Simulation summary

Crystal  Symmetry  Case  Method  ΔE_sub [eV]
hexagonal Hf2Ni12P7  P-6  Ta-for-Hf substitution (15-fold site), 1 in 4  HSE  1.3